r²SCAN-D4//ωB97X-D3(BJ) run on Al(CH3CH(CH3)O)(CH3)2(g) + PH3(g) → Al(CH3CH(CH3)O)(CH3)(PH2)(g) + CH4(g) (remark: the same calculation in ωB97M-V missed its lab check on activation energies) finished: activation enthalpy at 298 K relative to the separated reactants on the singlet surface = 72.4 kJ/mol
ωB97M-V//ωB97X-D3(BJ) run on the gas-phase abstraction Ru(CH2CHCH2)2(cod) + OH → Ru(cyclo[CH2CH2CHCHCH2CHCHCH])(CH2CHCH2)2 + H2O, cod: 1,5-cyclooctadiene (remark: this method missed its lab check on activation energies) finished: activation enthalpy ΔH‡ at 298 K for the doublet pathway from isolated reactants = -6.1 kJ/mol
PBE0-D3(BJ)//ωB97X-D3(BJ) run on gas-phase formation of Ti(CH3CH2O)Cl3 and HCl from TiCl4 and CH3CH2OH by protonolysis (remark: the same calculation in ωB97M-V missed its lab check on activation energies) finished: activation enthalpy at 298 K relative to the separated reactants on the singlet surface = 8.2 kJ/mol
r²SCAN-D4//ωB97X-D3(BJ) run on the gas-phase abstraction Ni(dmap)2 + CH3 → Ni(CH3N(CH3)CHCH(CH3)O)(dmap) + CH4, dmap: 1-dimethylamino-2-propoxide (remark: the same calculation in ωB97M-V missed its lab check on activation energies) finished: activation enthalpy ΔH‡ at 298 K for the doublet pathway from isolated reactants = 25.6 kJ/mol
PBE0-D3(BJ)//ωB97X-D3(BJ) run on gas-phase abstraction Ta((CH3)3CN)(N(CH3)2)3 + CH3 → Ta(CH3C(CH2)(CH3)N)(N(CH3)2)3 + CH4 (remark: the same calculation in ωB97M-V missed its lab check on activation energies) finished: activation enthalpy ΔH‡ at 298 K for the doublet pathway from isolated reactants = 39.2 kJ/mol
r²SCAN-D4//ωB97X-D3(BJ) run on gas-phase formation of Re(HCOO)F5 and HF from ReF6 and HCOOH by protonolysis (remark: the same calculation in ωB97M-V missed its lab check on activation energies; strong spin-orbit coupling is left out) finished: activation enthalpy ΔH‡ at 298 K for the doublet pathway from isolated reactants = 32.5 kJ/mol
PW6B95-D3(BJ)//ωB97X-D3(BJ) (ωB97X-V for some structures) run on the gas-phase silylation MoI4 + SiHCl3 → Mo(SiCl3)I3 + HI (remark: not checked against measurements) finished: enthalpy barrier at 298 K with respect to the free reactants on the triplet potential energy surface = 112.1 kJ/mol
r²SCAN-D4//ωB97X-D3(BJ) run on gas-phase protolysis Cu(P(CH3)3)Cp + HCl → Cu(P(CH3)3)Cl + CpH (remark: the same calculation in ωB97M-V missed its lab check on activation energies) finished: activation enthalpy at 298 K relative to the separated reactants on the singlet surface = -7.5 kJ/mol
PBE0-D3(BJ)//ωB97X-D3(BJ) run on the gas-phase protolysis Mo((CH3)3CN)2(N(CH3)2)2 + CH3OH → Mo((CH3)3CN)2(N(CH3)2)(CH3O) + HN(CH3)2 (remark: the same calculation in ωB97M-V missed its lab check on activation energies) finished: activation enthalpy at 298 K relative to the separated reactants on the singlet surface = 0.6 kJ/mol
ωB97M-V//ωB97X-D3(BJ) run on the gas-phase protolysis PtHCl(CO)2 + H2 → PtH2(CO)2 + HCl (remark: this method missed its lab check on activation energies) finished: activation enthalpy at 298 K relative to the separated reactants on the singlet surface = 126.8 kJ/mol
ωB97M-V//ωB97X-D3(BJ) run on the gas-phase silylation Ti(CH3)2Cp2 + SiH4 → Ti(SiH3)(CH3)Cp2 + CH4 (remark: not checked against measurements) finished: activation enthalpy at 298 K relative to the separated reactants on the singlet surface = 120.5 kJ/mol
r²SCAN-D4//ωB97X-D3(BJ) run on gas-phase abstraction Sc(Me-amd)Cp2 + CH3 → Sc(CH3NC(CH3)NCH2)Cp2 + CH4, Me-amd: N,N'-dimethylacetamidinate (remark: the same calculation in ωB97M-V missed its lab check on activation energies) finished: activation enthalpy ΔH‡ at 298 K for the doublet pathway from isolated reactants = 9.8 kJ/mol